First-principles data

Q: What does HSE06 with spin-orbit coupling where it matters, over all directions give for Sc2TiO5 (space group Cmcm)?
A: The CBM effective mass is 4.06 mₑ.

Q: What does r2SCAN+rVV10, without spin-orbit coupling, over all directions give for thortveitite (Sc2Si2O7) (space group C2/m)?
A: The CBM effective mass is 2.12 mₑ.

Task: estimate the HSE06 with spin-orbit coupling where it matters, over all directions result for SrCd3O4 (space group Cmmm).
Answer: CBM effective mass 0.21 mₑ

Q: What does DFT-r2SCAN give for rhombohedral TiGeO3 (space group R-3, no. 148)?
A: The CBM effective mass is 1.93 mₑ.

Task: estimate the r2SCAN, over all directions result for CaPbTe2 (space group P4/mmm).
Answer: CBM effective mass 0.18 mₑ

Task: estimate the r2SCAN+rVV10, without spin-orbit coupling, over all directions result for B3 magnesium selenide.
Answer: CBM effective mass 0.22 mₑ

Q: What does HSE06 with spin-orbit coupling where it matters, over all directions give for Ca3Ga4O9 (space group Cmm2)?
A: The CBM effective mass is 0.39 mₑ.

Q: What does r2SCAN, without spin-orbit coupling, over all directions give for tetragonal Sr16Rh8Ta7SbO48 (space group I4/m, no. 87)?
A: The CBM effective mass is 0.67 mₑ.

Q: What does r2SCAN+rVV10 give for trigonal K2Ga4O7 (space group P-31m, no. 162)?
A: The CBM effective mass is 0.33 mₑ.

Task: estimate the r2SCAN, without spin-orbit coupling, over all directions result for monoclinic AgGaOS (space group P2_1/c, no. 14).
Answer: CBM effective mass 0.32 mₑ

Task: estimate the r2SCAN+rVV10, without spin-orbit coupling, over all directions result for monoclinic LiSr2ReN4 (space group P2_1/m, no. 11).
Answer: CBM effective mass 0.81 mₑ

Q: What does DFT-r2SCAN give for cubic Be4TeO7 (space group F-43m, no. 216)?
A: The CBM effective mass is 0.35 mₑ.

Q: What does DFT-r2SCAN give for Cu2CdSiS4 (space group Pmn21)?
A: The CBM effective mass is 0.26 mₑ.

Task: estimate the HSE06 with spin-orbit coupling where it matters, over all directions result for PrLuO3 perovskite (remark: without spin-orbit coupling).
Answer: CBM effective mass 0.68 mₑ

Q: What does r2SCAN, over all directions give for triclinic Cd3Zn8SnTe12 (space group P1, no. 1)?
A: The CBM effective mass is 0.15 mₑ.

Q: What does HSE06 with spin-orbit coupling where it matters, over all directions give for orthorhombic ordered Mg0.5Zn0.5O (space group Pmc2_1, no. 26)?
A: The CBM effective mass is 0.32 mₑ.

Task: estimate the DFT-r2SCAN result for orthorhombic mercury tetraborate (space group Pmn2_1, no. 31).
Answer: CBM effective mass 0.78 mₑ

Q: What does HSE06 with spin-orbit coupling where it matters, over all directions give for trigonal ZrSn2O6 (space group P-31m, no. 162)?
A: The CBM effective mass is 0.40 mₑ.

Task: estimate the HSE06 with spin-orbit coupling where it matters, over all directions result for monoclinic Ba2Y2O5 (space group C2/m, no. 12) (carriers: electrons).
Answer: CBM effective mass 0.71 mₑ

Q: What does HSE06 with spin-orbit coupling where it matters, over all directions give for triclinic PtSi3P2 (space group P1, no. 1) (carriers: electrons)?
A: The CBM effective mass is 0.26 mₑ.

Task: estimate the HSE06 with spin-orbit coupling where it matters, over all directions result for PbZrO3 (space group Pbam).
Answer: CBM effective mass 0.42 mₑ

Task: estimate the r2SCAN+rVV10, without spin-orbit coupling, over all directions result for orthorhombic CdZn2Te2S (space group Cmc2_1, no. 36).
Answer: CBM effective mass 0.13 mₑ

Q: What does r2SCAN+rVV10 give for rhombohedral NiVF6 (space group R-3, no. 148)?
A: The CBM effective mass is 20.96 mₑ.

Task: estimate the HSE06 with spin-orbit coupling where it matters, over all directions result for Ga2GeS (space group I-42d) (carriers: electrons).
Answer: CBM effective mass 0.10 mₑ